Calculated properties

dissociation of MoO(acac)* into Mo(acac)* and O* on Mo(111), acac: acetylacetonate by r²SCAN+rVV10//rev-vdW-DF2 (remark: this method puts whole depositions too far uphill) => reaction energy with each species adsorbed separately 0.31 eV
Si(100)-(2×1), with one Cl on each dimer atom, etch step (*Si)2(*SiCl)Si• + FNO(g) → (*Si)2(*SiCl)SiF + NO(g) (the dangling bond taking F from FNO), 1.18 nm² cell by HSE06-D3(BJ)//r²SCAN+rVV10 with a CCSD(T) cluster correction (remark: not checked against measurements) => net energy change from isolated reactants to isolated products -3.20 eV
amorphous SiO2 with 4.1 OH per nm², reaction O-[C4H12NSi]* + Ru(EtCp)(NC4H4) → O-Ru(NC4H4)* + [C4H12NSi]EtCp (Ru(EtCp)(NC4H4) = (ethylcyclopentadienyl)(pyrrolyl)ruthenium) at a full inhibitor layer of bis(dimethylamino)dimethylsilane (bound by SiMe2(NMe2)2 + H* → SiC4H12N* + C2H7N; 2.1 per nm²), 1.45 nm² cell by ωB97M-V//r²SCAN+rVV10 (remark: not checked against measurements; one patch of a glass that a learned potential made; the slab has a lower form) => energy change of reaction from isolated reactants to adsorbed products 2.97 eV, E(separated products) − E(separated reactants) 3.78 eV
reaction SiH* → H* + Si* on Si-terminated hexagonal MoSi2(10-11) by rev-vdW-DF2 (remark: not checked against measurements) => reaction energy with each species adsorbed separately -0.17 eV
clean (111) surface of platinum, reaction HfCpCl3 → HfCl3* + C5H5* (HfCpCl3 = trichloro(cyclopentadienyl)hafnium), supercell area of 1.07 nm² by rev-vdW-DF2//r²SCAN+rVV10 (remark: not checked against measurements; its electronic state is in doubt) => energy change of reaction from isolated reactants to adsorbed products -2.93 eV
surface decomposition of SiCl₂F* to SiClF* + Cl* on the Si termination of Mo₃Si(110) by optB88-vdW//rev-vdW-DF2 (remark: not checked against measurements) => reaction energy with each species adsorbed separately 0.23 eV
reaction Ru(EtCp)2* + O* → Ru(cyclo[C(CH2CH3)CCHCHCH])(EtCp)* + OH* on Ru(10-15) by optB88-vdW//rev-vdW-DF2 (remark: this method puts whole depositions too far uphill) => reaction energy with each species adsorbed separately -1.94 eV
the reaction CH3CH(C)CH3* → CH3C(C)CH3* + H* on Al-terminated γ-TiAl(110) by optB88-vdW//rev-vdW-DF2 (remark: not checked against measurements) => reaction energy with each species adsorbed separately -0.03 eV
the reaction PtF6* + Si* → PtF5* + SiF* on Si-terminated PtSi(011) (axes b < a < c) by rev-vdW-DF2 (remark: this method puts whole depositions too far uphill) => reaction energy with each species adsorbed separately -2.22 eV
reaction Mo((CH3)3CN)2(N(CH3)2)(NH)* → Mo((CH3)3CN)2(HN(CH3)2)N* on Mo/N-terminated β-Mo2N(001) by optB88-vdW//rev-vdW-DF2 (remark: this method puts whole depositions too far uphill; the program warned about an electronic state) => reaction energy with each species adsorbed separately 1.34 eV
surface reaction IrF₆(ads) + BH₂(ads) → IrF₅(ads) + BH₂F(ads) on Ir(211) by rev-vdW-DF2 (remark: this method puts whole depositions too far uphill; a bond is so stretched that an adsorbate may be little more than its pieces) => reaction energy with each species adsorbed separately -1.50 eV
otherwise clean Al₀.₅Ga₀.₅N(101̄0) surface, reaction H* + H* → H2(g) (recombinative desorption) at two bonded surface atoms (Ga-H and N-H), surface supercell of 1.27 nm² by ωB97M-V//r²SCAN+rVV10 (remark: not checked against measurements; one random arrangement of the alloy) => E_rxn to fully separated products 1.99 eV, reaction energy, final state = products on the surface before desorption 1.80 eV, energy of desorption of the gaseous product 0.19 eV